Calculated properties

an O dangling bond (backed by one Si) with added H near the interface of SiO2 on Si(001) under 1.5% biaxial tension, 5.4 Å into the amorphous SiO2 from interface 1 | DFT-HSE06 (remark: one site in one model; a lower structure may be missing; this method missed its lab check) | passivation reaction energy (negative if exothermic) exchanging atoms with H2 molecules (Fermi level at mid-gap of Si) -2.50 eV
Zr in the symmetric tilt Σ3(112)/[1-10] GB of fcc Rh, substituting for Rh 3.6 Å from the boundary plane, one solute atom per 0.71 nm² | DFT-r2SCAN (remark: this method missed its lab check) | segregation energy from a substitutional site in bulk Rh (negative if bound) 0.05 eV
SiMe3(NMe2) adsorbed on fluorinated rutile GeO2(110), with 5.6 terminal F and 5.6 bridging F per nm², coverage 0.93 per nm², intact | r²SCAN+rVV10 (remark: the gap nearly closes, so it's sensitive to the cell and method) | nonlocal dispersion term of the adsorption energy -0.41 eV
α-cristobalite SiO2(101) surface with 4.9 single silanol groups/nm², reaction La-O-H* + ZrCl4 → La-O-ZrCl3* + HCl (next cycle's ligand exchange; following O-H* + LaCp3 → O-La(C5H5)2* + CpH and then O-La(C5H5)2* + H2O → O-La(C5H5)(OH)* + CpH and then O-La(C5H5)(OH)* + H2O → O-La(OH)2* + CpH; the grafted La is bonded to two O and two OH of the surface), 1.63 nm² cell | r²SCAN+rVV10 (remark: the starting surface has a lower form) | zero-point correction to the activation barrier (from the adsorbed state) -0.11 eV | zero-point correction to the transition-state energy (relative to the separated reactants) -0.05 eV | zero-point correction to the adsorption energy before reaction 0.06 eV | zero-point correction to the reaction energy (from the separated reactants to the separated products) -0.08 eV
thermal ALD of Ir on Ir(211) using sequential pulses of CpIr(CO)2, O2 and H2, doses: 10 Pa for 2 s then 100 Pa for 10 s then 100 Pa for 10 s, with 5 s purges | a mean-field microkinetic model on r²SCAN+rVV10//rev-vdW-DF2 (worse than guessing on published processes) (remark: this model missed its lab check; every site acts as a step edge in the model; the precursor already loosens a ligand as it lands; the model has no sink for the precursor's carbon, so any that stays limits growth; no growth of Ir; that may be false, as this functional puts deposition too far uphill; a gap in growth may be false, as a full layer can jam in the model) | net Ir growth per cycle (200 °C) 0.00 atoms/nm²
(001)-oriented monoclinic HfO2 after surface hydroxylation (7.6 × 10¹⁴ OH/cm² in bridging sites), C atom (in C9H21O3Ti; bonded to H, O and 2 C; one of 3 alike) of the adsorbed product of the step O-H* + Ti(OiPr)4 → O-Ti(OiPr)3* + iPrOH, coverage 0.95 per nm² | r²SCAN ΔSCF on r²SCAN+rVV10 geometries (remark: not checked against measurements; the product may have lower forms) | core-level C 1s binding-energy shift (relative to C bonded to H, O and 2 C in gaseous Ti(OiPr)4) -0.32 eV | initial-state part of the C 1s shift (relative to C bonded to H, O and 2 C in gaseous Ti(OiPr)4) 0.61 eV | final-state (screening) part of the C 1s shift (relative to C bonded to H, O and 2 C in gaseous Ti(OiPr)4) -0.93 eV
amorphous In-Ga mixed oxide with a molar In-to-Ga ratio of 1:5, Ga atom (bonded to 4 O at 1.84 to 1.96 Å), defect-free, quenched sample 6 | LAK on r²SCAN geometries (remark: such values missed their lab check; a learned potential made the glass) | quadrupole coupling C_Q of ⁷¹Ga -28.6 MHz
SiC [P63mc], interstitial B at the Si core of the basal 90° Shockley partial, 4H polytype, Burgers vector 1/3⟨1-100⟩, line along ⟨11-20⟩, glide plane (0001), core structure: glide set, with the double-period reconstruction, one defect per 12.3 Å of line | dielectric-dependent r²SCAN hybrid on r²SCAN geometries (remark: the same calculation in r2SCAN missed its lab check in Si; the clean core has a lower form, which was corrected for; the core shifts or is rebuilt, so it depends on the defects' spacing) | binding energy to the dislocation (positive if they attract, charge +1) 3.31 eV
bare (110) surface of RuAl, ordered monolayer of the carboxylic acid C12H25NO2 (R-COOH → RCOO* + ½ H2, R = 11-aminoundecyl), 5.32 molecules per nm², 2 per cell | rev-vdW-DF2 (remark: this kind of calculation missed its lab check; r2SCAN+rVV10's magnetism here may be an artefact; such changes were mostly too negative) | change in work function on coating -1.93 eV
cubic gallium monophosphide, Si(Ga)-H(i), charge +1, spin 1/2, about C3v symmetry, nucleus: Si with 1 H at 1.63 Å and 3 P at 2.24 Å, part of the defect, 3.25 Å from the atom with the most spin | DFT-HSE06 (remark: this charge is never the stable one; the isotropic part lacks core polarization) | principal ²⁹Si hyperfine value (smallest in size) -258 MHz | principal ²⁹Si hyperfine value (middle in size) -258 MHz | principal ²⁹Si hyperfine value (largest in size) -384 MHz
HfSiO4 [I41/amd], interstitial Fe, in the lowest form on its migration path | DFT-PBEsol (remark: the supercell may bias an open shell's anisotropy; not checked against measurements) | lowest principal value of the elastic dipole (positive if it expands the crystal) (charge 0) 7.4 eV | middle principal value of the elastic dipole (positive if it expands the crystal) (charge 0) 9.0 eV | highest principal value of the elastic dipole (positive if it expands the crystal) (charge 0) 11.9 eV
SiH2Cl adsorbed on Ni-terminated δ-Ni2Si(100) (axes b < a < c) precovered with 5.7 Cl per nm², 1.05 nm² cell | optB88-vdW//rev-vdW-DF2 (remark: the same calculation in rev-vdW-DF2 missed its lab check on clean surfaces) | formation energy (against SiH4(g), HCl(g) and H2(g)) -2.12 eV | change in adsorption energy from the clean surface (positive if weaker) 0.39 eV
uncoated rutile-phase TiO2(110), ordered monolayer of the sulfonic acid C10H5F17O3S (R-SO3H → RSO3* + H*, R = 1H,1H,2H,2H-perfluorodecyl, H* on a surface anion), 3.49 molecules per nm², 2 per cell | rev-vdW-DF2 (remark: not checked against measurements; sensitive to the slab's thickness) | reaction energy per molecule (from the uncoated surface and the gas, negative if favourable) -2.42 eV | reaction energy per area (from the uncoated surface and the gas, negative if favourable) -8.4 eV/nm²
Ge(001)-(2×1)-F surface, reaction H2(g) + F* → H* + HF(g) (exchange with a surface group; the two bonds swap partners) at a surface Ge atom, 2.56 nm² cell | transition-state theory on HSE06-D3(BJ)//r²SCAN+rVV10 (remark: not checked against measurements) | log10 of the rate of crossing the barrier in s⁻¹ (from the gas at 1 Torr, per free site, 300 °C) -8.8 | log10 of the rate of crossing the barrier in s⁻¹ (from the gas at 1 Torr, per free site, 400 °C) -6.8 | log10 of the rate of crossing the barrier in s⁻¹ (from the gas at 1 Torr, per free site, 500 °C) -5.4
amorphous Ga-Zn mixed oxide with a molar Ga-to-Zn ratio of 5:1, O atom (bonded to 1 Ga and 2 Zn at 1.79 to 1.91 Å), defect-free, quenched sample 7 | LAK on r²SCAN geometries (remark: such values missed their lab check; a learned potential made the glass) | quadrupole coupling C_Q of ¹⁷O 5.67 MHz
reaction Al(CH3CH(CH2)CH3)(Me-amd)* → Al(CH3CH(CH2)CH3)* + Me-amd* on Al-terminated NiAl(100), Me-amd: N,N'-dimethylacetamidinate | r²SCAN+rVV10//rev-vdW-DF2 (remark: the same calculation in rev-vdW-DF2 missed its lab check; DFT didn't follow the whole path) | activation barrier from the adsorbed reactant 0.91 eV
Al7BN8 [Cm, no. 8], point defect Ca(Al), an ordered alloy, on the 4b site with 4 N neighbours at a mean 1.90 Å | DFT-r2SCAN (remark: this charge state isn't settled) | distance from the Ca atom to its nearest neighbour, N (charge +2) 2.18 Å | displacement of the Ca atom from the lattice site (charge +2) 0.91 Å | distance from the Ca atom to its nearest neighbour, N (charge 0) 2.15 Å | displacement of the Ca atom from the lattice site (charge 0) 0.16 Å | distance from the Ca atom to its nearest neighbour, N (charge -1) 2.17 Å | displacement of the Ca atom from the lattice site (charge -1) 0.06 Å
reaction cyclo[C(CCH2)CCHCHCH]* → cyclo[CCCHCHCH]* + CH2C* on Co/Si-terminated CoSi2(110) | rev-vdW-DF2 (remark: the barrier may be too low, as DFT didn't follow the whole path) | C-C distance in the transition state (breaking bond) 2.36 Å | magnitude of the transition state's imaginary frequency (rigid slab) 143 cm-1 | net Bader charge on the adsorbate in the transition state -2.48 e | zero-point correction to the forward barrier -0.09 eV
hydrogen-terminated silicon (100)-(2×1) with singly capped dimer atoms and 1.7 × 10¹⁴ cm⁻² of iodine in place of hydrogen, recoil ejection of I from the surface, kick along the outward normal to the I atom, which has 1 I-Si bond to the surface and is outermost, 1.18 nm² cell at 0 K | DFT-r2SCAN (remark: Bader's method divides the host's own bonds unreliably) | mean Bader charge of the Si bonded to it (before the kick) 0.34 e
non-crystalline In–Ga–Zn oxide with [In]:[Ga]:[Zn] = 3:2:1, O atom (bonded to 3 In and 1 Ga; 3.57 Å from the defect) at interstitial H (charge +1; as a hydroxyl; nearest metals In at 2.6 Å, In at 2.6 Å, Ga at 2.6 Å, Ga at 2.7 Å and In at 3.0 Å) | LAK on r²SCAN geometries (remark: such values missed their lab check; a learned potential made the glass) | quadrupole coupling C_Q of ¹⁷O -2.51 MHz
clean Mo(110), band of the B-F stretch of F bonded to B (one mode per cell) at the reacting site before the step F* + BF2* → BF3 (earlier: BF3 dissociates at its bond to F), 1.1 nm² cell | DFT-PBEsol | mean length of the stretching bonds 1.332 Å
gaseous ZrCl4(SMe2), name: tetrachloro(dimethyl sulfide)zirconium | binary-encounter-Bethe (BEB) theory on G0W0 levels//ωB97X-D3(BJ) (remark: not checked against measurements) | total electron-impact ionization cross section at 100 eV 26.8 Å² | total electron-impact ionization cross section at 200 eV 20.6 Å² | total electron-impact ionization cross section at 500 eV 11.8 Å² | total electron-impact ionization cross section at 1000 eV 7.08 Å²
V2AlC (vanadium aluminium carbide) [P63/mmc, no. 194], gallium diffusing interstitially | DFT-r2SCAN (remark: not checked against measurements) | migration barrier (within the (001) plane) 0.26 eV | upper bound on the migration barrier (in all three dimensions) 6.51 eV | solution energy at the highest saddle (against bulk Ga) 3.39 eV
P-doped InGaZnO4 (R3m, 11.1% of Zn sites substituted, 1.4×10²¹ cm⁻³), crystal with Ga and Zn in separate layers, periodic array of neutral dopants, at the undoped r2SCAN lattice, site symmetry m, no spin-orbit coupling | HSE06 on r²SCAN geometries (remark: not checked against measurements; the host is distorted throughout the cell; another form is close in energy, and other methods may prefer it) | Fermi level above the conduction band edge (undoped host with as many electrons in rigid bands) 1.329 eV | density of states at the Fermi level (undoped host with as many electrons in rigid bands) 2e+21 per eV per cm³